r2SCAN gives interstitial H at the threading mixed (a+c) dislocation in AlN (space group P63mc) (Burgers vector 1/3⟨11-23⟩, line along [0001], glide plane (1-100), lowest core structure found, one defect per 10.0 Å of line) a shortest bond length of H at the dislocation core in the +1 charge state of 1.01 angstrom, a Löwdin charge on H at the dislocation core in charge state +1 of 0.28 e, a distance r from the core center, most stable site, charge state +1 of 3.4 angstrom and an excess Voronoi volume, in the undecorated dislocation core, of the lowest-energy site for defect charge +1 of -3.3 %.

r2SCAN gives interstitial H at the As-core 90° Lomer dislocation in GaAs (space group F4̄3m) (Burgers vector 1/2⟨110⟩, line along ⟨110⟩, glide plane (001), core structure: 5/7 ring, one defect per 16.0 Å of line) (remark: the crystal between the cell's cores is strongly sheared) a shortest bond length of H at the dislocation core in the -1 charge state of 1.59 angstrom, a Löwdin charge on H at the dislocation core in charge state -1 of -0.13 e, a distance r from the core center, most stable site, charge state -1 of 1.5 angstrom and an excess Voronoi volume, in the undecorated dislocation core, of the lowest-energy site for defect charge -1 of 12.9 %.